| compound | symmetry | case | functional | result |
|---|---|---|---|---|
| Ba3Ga4Si2 | C2/m | neutral Ga vacancy defect (next to 1 Ga and 2 Si), 27-atom simulation cell | DFT (PBEsol) | DOS near EF (about ±0.4 eV) 0.545 states/eV per atom |
| HfCo5 | F-43m | neutral antisite Co on the Hf sublattice, 24-atom simulation cell | MGGAC | DOS near EF (about ±0.4 eV) 0.883 states/eV per atom; spin polarisation of the electronic states near the Fermi level -57.71 %; total spin magnetic moment of the cell 35.03 μ_B; maximum atom-resolved spin moment 2.050 μ_B |
| ZrNi4Ga | F-43m | neutral Ga vacancy defect, 24-atom simulation cell | AM05 | DOS near EF (about ±0.4 eV) 0.832 states/eV per atom |
| Ag2Cu | P4/mmm | - | DFT (PBEsol) | DOS near EF (about ±0.4 eV) 0.275 states/eV per atom |
| Sc4As3S | Cmmm | neutral As interstitial, 32-atom simulation cell | hybrid DFT (HSE06) | DOS near EF (about ±0.4 eV) 0.194 states/eV per atom |
| W7Co6 | R-3m | - | DFT (r2SCAN) | DOS near EF (about ±0.4 eV) 0.812 states/eV per atom |
| ordered La4As2.5P0.5 | I-4 | neutral As vacancy defect (site 2 of 2), 28-atom simulation cell | LAK | DOS near EF (about ±0.4 eV) 0.870 states/eV per atom |
| NbCuAl2 | P4/mmm | - | hybrid DFT (HSE06) | DOS near EF (about ±0.4 eV) 0.209 states/eV per atom |